First-principles data

Calculations on TiV2C2 (space group Immm) with DFT-PBEsol yield a heat of formation of -0.7 eV per atom.
With WC, we obtain for CrFeRhGe (space group F-43m) a heat of formation of -0.1 eV per atom.
With PET-OMat-S+D3(BJ) (machine-learned potential), we obtain for InGa6As7 (space group R3m) a heat of formation of -0.3 eV per atom.
Calculations on V3CP (space group Cmcm) with SevenNet-l3i5 (machine-learned potential) yield a heat of formation of -0.7 eV per atom.